{"compound": "Si(001)-2×1 without spectator adsorbates", "system": "band of the wag of SiH2 bonded to two Si (one mode per cell) at the reacting site before the step SiH2* → Si* + H2(g) (bridging the two atoms of one dimer (Si and Si)), 2.4 nm² supercell", "method": "r2SCAN+rVV10", "harmonic frequency ω [cm-1]": 569}